DFT results

BEEF-vdW predicts that a neutral Nb monovacancy (site 2 of 2) in HfTa3Nb2N6 (P3m1) (48-atom supercell, elemental reference states) (remark: doubtful: it includes the strain energy of another functional's geometry) has a formation energy of 1.97 eV.
HSE06 predicts that a neutral Ag-on-Sc antisite in Sc3Ag4Ge2 (P31m) (27-atom supercell, elemental reference states) (remark: doubtful: it includes the strain energy of another functional's geometry) has a formation energy of 2.48 eV.
PET-MAD-S 1.6 (machine-learned potential) predicts that a neutral Ti-on-W antisite in TiWB2 (Pmc21) (32-atom supercell, elemental reference states) has a formation energy of -0.83 eV.
PET-OMAD-S+D3(BJ) (machine-learned potential) predicts that a neutral N vacancy (site 5 of 6) in Ga2B5N6As (Cm) (42-atom cell, from the pure elements) has a formation energy of 2.57 eV.
PBEsol+D3 predicts that a neutral Zn-on-Cd antisite in Cd2SnZn2Te5 (Cm) (30-atom supercell, elemental reference states) (remark: doubtful: it includes the strain energy of another functional's geometry) has a formation energy of 0.28 eV.
MACE-MPA-0 (machine-learned potential) gives a neutral Sn vacancy in SnZrO3 (R-3) (40-atom cell, from the pure elements) (remark: doubtful: it includes the strain energy of another functional's geometry) a formation energy of 2.89 eV.
r²SCAN gives a neutral O monovacancy (next to 1 Cd, 1 Ga and 2 In) in CdInGaO4 (Cm) (28-atom supercell, elemental reference states) a formation energy of 3.34 eV.
optPBE-vdW predicts that a neutral Te monovacancy (site 7 of 7) in MgCd5ZnTe7 (R3m) (42-atom supercell, elemental reference states) (remark: doubtful: it includes the strain energy of another functional's geometry) has a formation energy of 2.01 eV.
PBEsol gives a neutral Zn monovacancy (site 1 of 2) in Mg2Zn3Te5 (I-4m2) (30-atom supercell, elemental reference states) a formation energy of 2.63 eV.
r²SCAN gives a neutral Zr vacancy (site 2 of 2) in Zr2TiNb3N6 (P3m1) (48-atom cell, from the pure elements) a formation energy of 2.94 eV.
LDA predicts that a neutral Co monovacancy in D019 Co3Pt (supercell of 24 atoms, under platinum-rich conditions) (remark: doubtful: it includes the strain energy of another functional's geometry) has a formation energy of 2.13 eV.
r²SCAN gives a neutral B monovacancy in CsBC4N4 (C2/c) (40-atom supercell, elemental reference states) a formation energy of 4.20 eV.